Calculated properties

Crystal  Case  Theory  Result
first intermediate in the aqueous cleavage of the Ga-N bond of Ga(OH)2(H2O)-NHGa(OH)2(H2O) (a cluster model of GaN) by two HF  3 further explicit waters, etchant at 1 mol/L, its parts already together, a path on which the metal first binds the new group; at this point: with the bond whole and a new group other than water on the metal  ωB97M-V/SMD//B3LYP-D4  Ga-N Wiberg bond order (bond to the leaving group) 0.55; intrinsic atomic orbital charge on the central Ga 1.43 e; intrinsic atomic orbital charge on the leaving N -0.96 e; Ga-F Wiberg bond order (new bond) 0.59
intermediate formed during Ga–N scission of the GaN model cluster Ga(OH)2(H2O)-NHGa(OH)2(H2O) by aqueous HCl  3 further explicit waters, etchant at 1 mol/L, its parts already together, a path on which the metal first binds the new group; at this point: with the bond whole and a new group other than water on the metal  ωB97M-V/SMD//B3LYP-D4  Ga-N Wiberg bond order (bond to the leaving group) 0.53; intrinsic atomic orbital charge on the central Ga 1.22 e; intrinsic atomic orbital charge on the leaving N -0.95 e; Ga-Cl Wiberg bond order (new bond) 0.82
the second transition state in the aqueous cleavage of the Ga-N bond of Ga(OH)2(H2O)-NHGa(OH)2(H2O) (a cluster model of GaN) by HF  3 further explicit waters, etchant at 1 mol/L, a path on which the metal first binds the new group; at this point: Ga-N breaks  ωB97M-V/SMD//B3LYP-D4  Ga-N Wiberg bond order (bond to the leaving group) 0.10; intrinsic atomic orbital charge on the central Ga 1.37 e; intrinsic atomic orbital charge on the leaving N -0.98 e